DFT results

According to r2SCAN+SOC, holes in monoclinic Mg3TeSe2 (space group Cc) has a Seebeck coefficient at 900 K (doping 1e+18 per cm³) of 738 μV/K, a Seebeck coefficient at 900 K (doping 1e+19 per cm³) of 539 μV/K, a Seebeck coefficient at 900 K (doping 1e+20 per cm³) of 342 μV/K and a Seebeck coefficient at 900 K (doping 1e+21 per cm³) of 150 μV/K.